DFT results

formula  symmetry  functional  result
Ca5Al9  R-3m  r2SCAN  shear modulus G 37 GPa; modulus of elasticity 90 GPa
Mg2ZnN2  I4/mmm  r2SCAN  shear modulus G 63 GPa; modulus of elasticity 162 GPa
ilmenite CoMnO3  -  r2SCAN  shear modulus G 88 GPa; modulus of elasticity 231 GPa
CaLaFeWO6  P1, triclinic  r²SCAN+U  shear modulus G 56 GPa; modulus of elasticity 151 GPa
Rb2Th(AsO4)2  P21/c, monoclinic  r²SCAN+rVV10  shear modulus G 33 GPa; modulus of elasticity 83 GPa
TaW3  Fm-3m  r2SCAN  shear modulus G 128 GPa; modulus of elasticity 335 GPa
Nb2Mn9Ge8  Pnma, orthorhombic  r2SCAN  shear modulus G 69 GPa; modulus of elasticity 169 GPa
strontium metavanadate  Pnma, orthorhombic  r²SCAN+U  shear modulus G 46 GPa; modulus of elasticity 116 GPa
Y2MnFeO6  P21/c, monoclinic  r²SCAN+U  shear modulus G 78 GPa
Mg2GaSbO6  R3, rhombohedral  r2SCAN  shear modulus G 97 GPa; modulus of elasticity 247 GPa
SrLaAu3  Cmcm, orthorhombic  r2SCAN  shear modulus G 20 GPa; modulus of elasticity 53 GPa
barium zinc oxysulfide  Cmcm, orthorhombic  r2SCAN  shear modulus G 39 GPa; modulus of elasticity 99 GPa
Sc12Co6Te  Im-3, cubic  r2SCAN  shear modulus G 35 GPa; modulus of elasticity 90 GPa
chalcopyrite cadmium tin phosphide  I-42d, tetragonal  r2SCAN  shear modulus G 32 GPa; modulus of elasticity 81 GPa
ZrNbGa  P63/mmc, hexagonal  r2SCAN  shear modulus G 72 GPa; modulus of elasticity 185 GPa
ScFe4Si2  Pnnm, orthorhombic  r2SCAN  shear modulus G 81 GPa; modulus of elasticity 204 GPa
Pd2Se  Pnma, orthorhombic  r2SCAN  shear modulus G 16 GPa; modulus of elasticity 46 GPa
ScTaC  P-3m1, trigonal  r2SCAN  shear modulus G 56 GPa; modulus of elasticity 148 GPa
MgSiAsP  Cc, monoclinic  r²SCAN+rVV10  shear modulus G 34 GPa; modulus of elasticity 89 GPa
TiCo5  Cmmm, orthorhombic  r2SCAN  shear modulus G 81 GPa; modulus of elasticity 214 GPa
Mn5Ge3  P63/mcm, hexagonal  r2SCAN  shear modulus G 61 GPa; modulus of elasticity 153 GPa
CAsON2S2F5  P21/c, monoclinic  r2SCAN  shear modulus G 4 GPa; modulus of elasticity 11 GPa
Tl2SnS3  Cmcm  r2SCAN  shear modulus G 7 GPa; modulus of elasticity 19 GPa
NaNbS6  Cc, monoclinic  r²SCAN+rVV10  shear modulus G 15 GPa; modulus of elasticity 38 GPa